formula & space group & case & method & computed VBM–CBM gap [eV] \\
\hline
RbNaCd$_2$P$_2$ (rubidium sodium cadmium phosphide) & P4mm, no. 99 & - & r²SCAN & 0.62 \\
Hf-Zr compound HfZr$_4$ & Immm, no. 71 & +2% isotropic strain within the (010) plane & HSE & 0.00 \\
BeCd$_4$SeTe$_4$ & Imm2, no. 44 & - & AK13 & 1.98 \\
Ba$_4$PoTe$_3$ & Pm$\bar{3}$m, no. 221 & +2.4% equibiaxial strain in (001), other strain components zero & r²SCAN & 1.99 \\
ZnTl$_2$SiP$_4$ & I$\bar{4}$2m, no. 121 & - & B3LYP+SOC & 1.16 \\
Al2CO & R-3m & - & GGA-PBEsol & 0.60 \\
zirconium monotelluride & P4/nmm, no. 129 & -1.2% isotropic strain within the (001) plane & r2SCAN+D3(BJ) & 0.00 \\
hexagonal ditungsten trinitride & - & - & rVV10 & 0.00 \\